DFT results

When ordered Ga₀.₇₅Al₀.₂₅As (Amm2) is calculated with PBE, the calculated largest gap near EF is 0.619 eV and the calculated energy gap between occupied and unoccupied states is 0.619 eV. Experimentally, Ga0.75Al0.25As (alloy, F-43m) has a band gap of 1.81 eV (film, 300 K, direct, reflectivity).

We ran HSE06@PBE on a gamma-Y₂Si₂O₇(010) slab (5.4 Å slab) and found that its conduction band minimum below the vacuum level is 2.12 eV.

We ran PBE+D3(BJ) on a sheet of HfZrSe2Te2 (P2/m) (1 layer) and found that its formation energy per atom is -0.97 eV/atom.

When an orthorhombic CoTe₂(010) slab (Pnnm) (9.4 Å slab) is calculated with PBE (remark: doubtful), the maximum site-projected spin moment is 0.174 μB.

We ran r2SCAN on a Ge₂Si(001) slab (C2/c) (9.7-Å-thick slab passivated with hydrogen) and found that its calculated band gap is 1.23 eV.

When a neutral S-on-P antisite in NiPS3 (C2/m) (30-atom cell) is calculated with PBE+D3(BJ) (remark: doubtful), the total magnetic moment per cell is 0.165 μB and the maximum site-projected spin moment is 1.019 μB.

We ran PET-MAD-S 1.6+D3(BJ) (machine-learned potential) on an ordered Ga₀.₄Al₀.₆As(11-20) slab (R3m) (6.1 Å slab) and found that its γ_surf is 0.97 J/m².

We ran r2SCAN on the (100) surface of TlGaTe2 (I4/mcm) (12.5 Å film) and found that its mean nearest-neighbour (NN) spacing is 2.849 Å, its distance between the top and bottom atomic planes of the slab is 11.41 Å and its shortest interatomic distance is 2.626 Å.